Calculated properties

harmonic transition-state theory on r2SCAN+rVV10//rev-vdW-DF2 predicts that the reaction SiBr(CH3)3* → SiBr(CH3)2* + CH3* on Mo(110) (remark: the same calculation in rev-vdW-DF2 missed its lab check on barriers; the path may rise further; only an estimate, as no saddle converged; further bonds break past the saddle) has a log10 of the rate constant of the forward reaction in s⁻¹ at 200 °C of 5.3, a log10 of the rate constant of the forward reaction in s⁻¹ at 300 °C of 6.7, a log10 of the rate constant of the forward reaction in s⁻¹ at 400 °C of 7.7 and a log₁₀ of the surface reaction probability per collision from the gas phase at 300 °C of -1.5.
harmonic transition-state theory on RPBE//rev-vdW-DF2 predicts that Si(CH₃)₃(OH)* dissociation into Si(CH₃)₃* and OH* on Ru(0001) has a log10 of the rate constant of the forward reaction in s⁻¹ at 200 °C of -3.5, a log10 of the rate constant of the forward reaction in s⁻¹ at 300 °C of -0.8, a log10 of the rate constant of the forward reaction in s⁻¹ at 400 °C of 1.1, a base-10 logarithm of the per-site reverse rate constant in s⁻¹ at 300 °C and unit coverages of 5.9 and a log₁₀ of the surface reaction probability per collision from the gas phase at 300 °C of -18.5.
harmonic transition-state theory on rev-vdW-DF2 gives acac* + N₂H₄* → Hacac* + NH₂NH* on Rh(111) (Hacac: acetylacetone (enol), acac: acetylacetonate) (remark: this method missed its lab check on barriers; a lower minimum lies just before the saddle) a log10(kf/s⁻¹) at 200 °C, per site at unit coverages of 10.4, a log10(kf/s⁻¹) at 300 °C, per site at unit coverages of 10.7 and a log10(kf/s⁻¹) at 400 °C, per site at unit coverages of 10.9.